Computed values

With DFT (PBE), we obtain for Ge substituting for As in GaAlAsSb [R3m] (under +0.8% of biaxial strain in the (0001) plane (on the ordered crystal's own axes), 1 in 7) a theoretical largest spacing between adjacent energy levels near the Fermi level of 0.359 eV and a theoretical energy gap between occupied and unoccupied states of 0.000 eV.
Experimentally, CdTe (zinc blende, F-43m) has an electron affinity of 4.28 eV (300 K). Calculations on the wurtzite CdTe(11-20) surface [#186] (slab thickness = 4.6 Å) with HSE06 hybrid DFT yield an electron affinity (EA) of 2.97 eV.
Calculations on the (010) surface of GeSiO4 [P21/c] (6.6 Å film) with PBE0+D3(BJ) yield an electron affinity (EA) of 4.75 eV.
Calculations on Si substituting for Al (next to 4 As) in Al5P3As2 [I-4m2] (1 in 25) with r2SCAN meta-GGA yield a cell parameter a of 3.920 angstrom, a c of 27.74 angstrom, an average bond length at the dopant site (4 nearest neighbors) of 2.371 angstrom and a change in cell volume per atom of -0.637 %.
Calculations on Cd substituting for Li in LiNiVO4 [Cmcm] (1 in 4) with vdW-DF-C09 yield a net magnetic moment of the simulation cell (spin only) of 7 μ_B and a maximum atom-resolved spin moment of 1.438 μ_B.
Calculations on the (100) surface of NbMoAs2 [Imm2] (6.7 Å film) with r2SCAN meta-GGA (remark: doubtful: it includes the strain energy of another functional's geometry) yield a surface energy γ of 2.02 J m⁻².
With r2SCAN meta-GGA, we obtain for a W_Mo center in NiMoP2 [#194] (1-in-8 replacement) a D(E) averaged from about 0.4 eV below to about 0.4 eV above EF of 0.298 states/eV per atom.
Calculations on a Bi_S center (next to 3 Sn) in HfSn3S8 [#166] (1-in-32 replacement) with DFT (PBE) yield a theoretical largest spacing between adjacent energy levels near the Fermi level of 0.315 eV and a theoretical energy gap between occupied and unoccupied states of 0.000 eV.
With DFT (PBE), we obtain for the HfTaC2(11-20) surface [#166] (slab thickness = 9.5 Å) (remark: doubtful) a D(E) averaged from about 0.2 eV below to about 0.2 eV above EF of 0.359 states/eV per atom.
With DFT-LDA, we obtain for ordered PtS0.25SeTe0.75 [#156] a D(E) averaged from about 0.4 eV below to about 0.4 eV above EF of 0.335 states/eV per atom.
Calculations on the GeSi5(100) surface [#44] (5.8 Å layer with hydrogen surface passivation) with DFT (PBE) yield an electron affinity (EA) of 3.17 eV.
With DFT (PBE), we obtain for MgZnSnO4 [#26] a hole effective mass mh* harmonically averaged over directions of 3.030 mₑ.